Formula, Space group, System, Functional, Remark, Result
Cl on O's site in amorphous InGaZnO4, -, "at an O site originally bonded to Ga at 1.83 Å, Ga at 1.85 Å, Zn at 1.96 Å, Fermi level at the conduction band minimum, against ½Cl2 and ½O2", HSE06 (relaxed in HSE06), "a learned potential made the glass; not checked against measurements; one site in one model; the ion has left its site, so it's more like an interstitial near a neutral vacancy", formation energy in charge state -1 3.45 eV
amorphous silicon oxyfluoride (SiOF) whose F atomic fraction is 7% (represented by Si36F8O68), -, "reaction Si-O + HCl → Si-Cl + H-O of one molecule with one Si-O bond, at one 1.62 Å bond picked for a low product, with the attacked Si bonded to 1 F and 3 O, and the leaving O to 2 Si at an angle of 135° to the bond, in the product", r2SCAN+rVV10, the glass is a bond-switching model, distance of the departing oxygen atom from the attacked silicon atom 3.45 Å; Si(attacked)–Cl(molecule) distance 2.01 Å; distance between the attacking molecule's chlorine and the transferring hydrogen 3.99 Å; leaving O–transferred H separation 0.97 Å
"α-quartz SiO2(0001) with 9.7 OH per nm² before adsorption, all in geminal Si(OH)2 pairs, after taking up 0.7 HF per nm²", -, "removal of one surface atom as H2O(g), simulation cell with a 1.44 nm² cross-section parallel to the surface", HSE06//r2SCAN+rVV10, not checked against measurements; an upper bound, "energy of removal at the most favourable site found, using surface ligands where any are needed 0.54 eV"
aqueous-phase Si–N bond scission via acidic hydrolysis with H3O⁺ at the Si(OH)2-NH site of a Si(OH)2NH(SiH2NH)2 ring cluster representing silicon nitride, -, "with 3 extra explicit water molecules and 1 M etchant, via an associative route", ωB97M-V/SMD//B3LYP-D4, this method missed its lab check; ωB97M-V's Si-N barriers are far below those from measured etch rates, gas-phase electronic term ΔE‡_gas of the Gibbs energy of activation at 25 °C -104.1 kJ/mol; implicit-solvent correction to the activation free energy at 25 °C 60.8 kJ/mol; zero-point component ΔE_ZPE of the Gibbs activation energy at 25 °C 23.8 kJ/mol; thermal correction to ΔH‡ at 25 °C (ZPE not included) -8.5 kJ/mol; −TΔ‡S (25 °C) 73.0 kJ/mol
amorphous Zn2SiO4 network, -, "reaction Si-O + H2O → Si-OH + H-O of one molecule with one Si-O bond, at a 1.66 Å scissile bond chosen as representative, where the attacked silicon has 4 O ligands and the leaving oxygen binds 2 Si and 1 Zn at 120° and 121° to the bond", PBE0-D3(BJ) on r2SCAN+rVV10 geometries, not checked against measurements; a learned potential made the glass; other bonds change too; the search is unsure in glasses with a metal; includes a lasting rearrangement of the glass, relative energy ΔE of the reactant complex (free gas + empty glass = 0) -0.03 eV
gaseous arsine (AsH3), -, "As atom (bonded to 3 H), free gas-phase molecule", RPBE ΔSCF on r2SCAN+rVV10 geometries, "its lab check passed, but lacked some of these elements; its calibration, in a metal, may not carry over", vacuum-referenced As 3d5/2 core-level binding energy calibrated against one experimental peak 48.92 eV
amorphous form of In2O3, -, "O atom (neighbours In at 2.12 Å (which has 6 O), In at 2.12 Å (6 O), In at 2.13 Å (6 O)), pristine, quenched model 4, 1 eV broadening, energies calibrated against the measured ZnO peak", LAK with a full core hole on r2SCAN geometries, such values missed their lab check; a learned potential made the glass, photon energy at which the O K-edge absorption cross section first reaches 0.25 Mb 531.12 eV; normalized first moment of the O K-edge XAS spectrum over 528–548 eV 537.79 eV; O K-edge XANES peak energy (peak 1 of 3) 533.2 eV; O K-edge XAS peak position (peak 2 of 3) 536.1 eV; hν at O K-edge XAS peak 3 of 3 538.4 eV
Ru(0001) (clean surface), -, "surface Ru atom (bonded to H and 9 Ru, and to Si of the adsorbate; 0.1 Å above the adsorbate-free surface's top heavy atom; one of 3 alike) beside the adsorbed product of the step SiH2* → SiH* + H* (earlier: SiH4 dissociates at its bond to H, then the fragment gives H to the face), coverage 0.99 × 10¹⁴ cm⁻²", PBEsol ΔSCF on r2SCAN+rVV10 geometries, "its lab check passed, but had no case like this; one H had left the Si atom beforehand, which the equation doesn't show; the product may have lower forms", "Ru 3d5/2 core-level binding energy (CLBE, Fermi-level reference, aligned to one measured peak) 279.67 eV; Ru 3d5/2 CLS relative to the substrate component -0.32 eV"
Si–N bond cleavage by aqueous H2PO4⁻ in the silicon nitride cluster model Si(OH)3-NH2, -, "with 3 extra explicit water molecules and 1 M etchant, via an associative route", LC-ωPBE-D3(BJ)/SMD//B3LYP-D4, this method missed its lab check, "ΔG(separated reactants → reactant complex) at 25 °C 7.5 kJ/mol; first transition-state free energy referenced to the reactants at infinite separation (silicon–oxygen bond formation, 25 °C) 20.9 kJ/mol; free energy ΔG of the reaction intermediate referenced to infinitely separated reactants (adduct, 25 °C) -38.5 kJ/mol; Gibbs energy at 25 °C of the second transition state, where the silicon–nitrogen bond breaks, referenced to infinitely separated reactants -5.0 kJ/mol; Gibbs free energy of the product complex relative to the separated reactants at 25 °C -54.4 kJ/mol"
alpha-aluminum(III) oxide, "R-3c, #167", "Fe_Al defect, charge +2, spin 3/2, about C3 symmetry, nucleus: O with 3 Al at 1.90 to 2.03 Å and 1 Fe at 1.91 Å, 1.91 Å from the atom with the most spin, mean of 3 alike", r2SCAN on HSE06 geometries, -, ¹⁷O quadrupolar coupling constant C_Q -5.11 MHz; net unpaired spin inside the atomic Voronoi polyhedron -0.009 electrons
gaseous Sc(OH)2, -, name: dihydroxoscandium, ωB97M-V without VV10//ωB97X-D3(BJ), not checked against measurements, mean electronic polarisability at zero frequency 14.0 Å³
the aqueous cleavage of the Si-O bond of Si(CH3)2(OH)-OSi(OH)3 (a cluster model of a low-k organosilicate) by OH⁻, -, "3 further explicit waters, etchant at 1 mol/L, associative path", LC-ωPBE-D3(BJ)/SMD//B3LYP-D4, this method missed its lab check, maximum Gibbs energy rise from the reactants or any minimum to a later transition state at 25 °C 83.0 kJ/mol; log10 of the reaction rate per bond in 1/s from the Eyring equation at 25 °C with 1 M etchant -1.8
bare Cu(111) slab, -, "reaction Hf(NMe2)4 → Hf(NMe2)3* + NMe2* (Hf(NMe2)4 = tetrakis(dimethylamido)hafnium) at a full inhibitor layer of benzotriazole (bound by benzotriazole → C6H4N3* + ½ H2; 4.7 per nm²), surface cell area 1.48 nm², p = 10 Pa", transition-state theory on rev-vdW-DF2//r2SCAN+rVV10, "not checked against measurements; a surface atom is drawn up, over an unknown barrier; from a constrained structure, not a true saddle; the final products' energy is unknown; with estimated vibrations", "log10 of net reaction events per site per second at 150 °C, disregarding competing reactions -42.4; log10 of net reaction events per site per second at 250 °C, disregarding competing reactions -35.4; log10 of net reaction events per site per second at 350 °C, disregarding competing reactions -30.5"
the gas-phase reaction SiI(NMe2)3 → SiI(NMe2)2 + NMe2, -, -, r2SCAN-D4//PBE0-D3(BJ), not checked against measurements, "bond dissociation enthalpy, ΔH_298 358.0 kJ/mol"
the reaction cyclo[CH2CH2CH2CHCH]* → cyclo[CH2CH2CHCHCH]* + H* on Rh(211), -, -, r2SCAN+rVV10//rev-vdW-DF2, not checked against measurements; the slab's lower magnetic state isn't used, reaction energy with each species adsorbed separately -0.44 eV
"cerium-doped tetragonal-phase Hf0.25Zr0.75O2 (P42/nmc), doping level 3.12% of cation sites", -, "fully relaxed, single Zr24Hf7CeO64 SQS", DFT-LDA, not checked against measurements, mean high-frequency relative permittivity 5.60
gaseous bis(bis(trimethylsilyl)amido)germanium (Ge(hmds)2), -, "C atom (bonded to 3 H and Si; one of 12 alike), free gas-phase molecule", RPBE ΔSCF on r2SCAN+rVV10 geometries, -, vacuum-referenced C 1s core-level binding energy calibrated against one experimental peak 289.30 eV; C 1s BE shift from C with 4 bonded H neighbors in CH4 vapor -1.54 eV
Si(111):H (1 H per top Si), -, "etch step (*Si)3SiBr + Br2(g) → (*Si)2SiBr2 + *SiBr (Br2 breaking the Si-Si back bond), computational cell spanning 1.15 nm² in the surface plane", transition-state theory on rev-vdW-DF2//r2SCAN+rVV10, r2SCAN+rVV10 missed its lab check on barriers; a lower path may exist, log10 of the elementary-step rate per free surface site in s⁻¹ from the gas at p = 1 Torr and T = 25 °C -15.3; log10 of the elementary-step rate per free surface site in s⁻¹ from the gas at p = 1 Torr and T = 250 °C -7.9; log10 of the elementary-step rate per free surface site in s⁻¹ from the gas at p = 1 Torr and T = 600 °C -3.9; log10 of the rate constant in s⁻¹ for passage from the adsorbed state through the TS at 25 °C -10.1; log10 of the rate constant in s⁻¹ for passage from the adsorbed state through the TS at 250 °C -0.5; log10 of the rate constant in s⁻¹ for passage from the adsorbed state through the TS at 600 °C 4.6
Si-N cleavage reaction in the SiN_x wet etch by aqueous HCl (model cluster Si(NH2)3-NHSiH3), -, "3 additional explicit water molecules, 1 M preassociated etchant, associative pathway", ωB97M-V/SMD//B3LYP-D4, "this method missed its lab check; probably overstates the barrier, as another protonated group would leave first; ωB97M-V's Si-N barriers are far below those from measured etch rates", "Δ‡G at 25 °C (greatest increase from the reactants or any preceding local minimum, counting those off the path) 135.9 kJ/mol; log10 of the Eyring rate constant per bond (s⁻¹) at 25 °C and 1 M preassociated etchant -11.0"
intermediate in the aqueous cleavage of the Si-O bond of SiH3-OH by HF with H3O⁺, -, "3 further explicit waters, etchant at 1 mol/L, its parts already together, associative path; at this point: adduct", B3LYP-D4/C-PCM, -, Si–O distance to the leaving group 2.226 Å; interatomic distance between Si and F in the new bond 1.686 Å; angle of the new bond relative to the bond to the leaving group 178 °
gas-phase dissociative ionization e⁻ + MeCN → CH2CN⁺ + H + 2 e⁻, -, parent molecule: acetonitrile, ωB97M-V//ωB97X-D3(BJ), -, thermochemical threshold at 0 K 14.28 eV
the gas-phase oxidative addition CuCl + NH3 → CuH(NH2)Cl, -, -, CCSD(T)//ωB97X-D3(BJ), "the same calculation in ωB97M-V missed its lab check on transition metals' reaction enthalpies; a large T1 diagnostic; a species has a lower, rearranged form; a species is a high-lying triplet, not what would really form", ΔH_rxn at 298 K 206.8 kJ/mol
gaseous CuCl(SMe2), -, name: chloro(dimethyl sulfide)copper, r2SCAN-D4//ωB97X-D3(BJ), not checked against measurements; the double hybrid and the other functionals disagree, first vertical ionization energy 8.52 eV; ionization energy (adiabatic) 8.50 eV; adiabatic electron affinity EA_ad (anion undergoes rearrangement) 1.36 eV; anion VDE (rearranged anion structure) 2.97 eV
gas-phase dissociative electron attachment e⁻ + Ta(NtBu)(OH)2 → Ta(OH)2⁻ + NtBu, -, -, ωB97M-V//ωB97X-D3(BJ), not checked against measurements, thermochemical threshold at 0 K 5.19 eV